First-principles data

According to hybrid DFT (HSE06), Ag on the Mo site in hexagonal MoTe2 (remark: this charge state isn't settled) has a nearest-neighbour Ag–Te distance, charge state +1 of 2.75 Å, an Ag off-site displacement, q = +1 of 0.01 Å, a nearest-neighbour Ag–Te distance, charge state 0 of 2.67 Å, an Ag off-site displacement, q = 0 of 0.54 Å, a nearest-neighbour Ag–Te distance, charge state -1 of 2.66 Å and an Ag off-site displacement, q = -1 of 0.55 Å.